Simulation summary

Formula; Symmetry; System; Method; Remark; Result; experiment
W3S3TeSe2; Cm; -; r²SCAN+D3(BJ); -; theoretical min. direct gap 1.178 eV; -
zinc-blende SnC; F-43m; (110) surface, 9.0 Å film, hydrogen-capped; MS2; -; conduction band minimum below the vacuum level 2.8 eV; -
Ge5C; P-1; -; WC; -; D(E) averaged from about 0.4 eV below to about 0.4 eV above EF 0.100 states/eV per atom; -
indium monotelluride; P-6m2; -; PBE+D3(BJ); -; "a-axis lattice constant 4.321 Å; length of lattice vector c 17.31 Å; crystal density 5.753 g/cc; mean NN distance 2.823 Å; average spacing between adjacent layers 8.656 Å"; InTe (tetragonal, I4/mcm): density 6.29 g/cm³
wurtzite InN; P63mc; (10-10) surface, 15.5 Å film; PBEsol; -; conduction band minimum below the vacuum level 5.1 eV; InN (P63mc): electron affinity 5.8 eV (approximate value)
tin dioxide; -; film with its surfaces parallel to the (110) planes, about 7 Å thick, with Zr for the outermost Sn; HSEsol; -; VBM depth below vacuum 7.1 eV; -
Al2AsSb; R3m; Te substituting for Sb, 1 in 7; LDA; -; "theoretical widest DOS gap near the Fermi level EF 0.402 eV; theoretical energy gap between occupied and unoccupied states 0.000 eV"; -
PbSi2Ge3; I-4m2; -; PBEsol; -; volume 24 Å3/atom; -
TiRuSi; -; film with its surfaces parallel to the (001) planes, about 7 Å thick (on the ordered crystal's own axes), with C for the outermost Si; PBE; -; "mean NN distance 2.187 Å; thickness between the outermost atoms 5.561 Å; shortest interatomic distance between a substituted site and the remainder of the film 2.005 Å"; -
SiGeC2; P-4m2; -; PBEsol; -; volume 11 Å3/atom; -
Ge5SSe2Te2; R3m; (11-20) surface, 8.0 Å film; PBEsol; -; conduction band minimum below the vacuum level 4.1 eV; -
InAlAsSb; Pmm2; Sb_Al×, 32-atom cell; HSE06; -; "net spin magnetization integrated over the cell 0.000 μ_B; maximum atom-resolved spin moment 0.000 μ_B"; -
Co2HfSi2; I4/mmm; -; PBE; -; "a-axis lattice constant 3.727 Å; length of lattice vector c 9.607 Å; crystal density 8.772 g/cc; mean NN distance 2.366 Å; smallest interatomic separation 2.237 Å"; -
α-Ga2O3; R-3c; (0001) surface, 9.0 Å film; PBEsol; -; theoretical energy gap 2.9 eV; bulk Ga2O3 (α, corundum, R-3c): band gap 5.1 eV
Al3P2As; P3m1; Ge substituting for Al (next to 4 P), 1 in 12; PBEsol; doubtful; "net spin magnetization integrated over the cell 0.443 μ_B; maximum atom-resolved spin moment 0.068 μ_B"; -
Al5PAs4(11-20) surface; R3m; 8.0 Å film; r2SCAN; -; conduction band minimum below the vacuum level 4.2 eV; -
RhTaO4(110) surface; I41md; 9.5 Å film; LDA; doubtful: it includes the strain energy of another functional's geometry; surface energy 1.8 J m-2; -
Pt8Ge3Si5; Pm; -; r²SCAN+SOC; -; D(E) averaged from about 0.4 eV below to about 0.4 eV above EF 0.260 states/eV per atom; -
In2Ga5P5As2; R3m; -; PBE; -; incompressibility 66 GPa; -
Ba2Sn5Ge; Amm2; -; LDA; -; volume 29 Å3/atom; -
WMoS2Se2; Cm; freestanding sheet, 2 layers; r²SCAN+D3(BJ); -; cleavage energy Ecl 0.5 J m-2; -
zinc zirconate; R3c; -; PBEsol; -; formation energy from the elements -2.6 eV/atom; -
SiGe; P3m1; Ge_Si× (site 3 of 4), 32-atom cell; HSE06; -; "theoretical widest DOS gap near the Fermi level EF 0.877 eV; theoretical energy gap between occupied and unoccupied states 0.877 eV"; Si0.5Ge0.5 (alloy, amorphous): optical gap 1.43 eV (film, hydrogenated a-Si,Ge:H, about 50 at.% Ge, magnetron sputtered, Tauc plot)
In3GaAl2N6; P1; P_N (site 2 of 6), 1 in 12; PBEsol; doubtful: it relaxed to a cell whose proportions differ from the given one's by over 8%; theoretical energy gap between occupied and unoccupied states 0.024 eV; -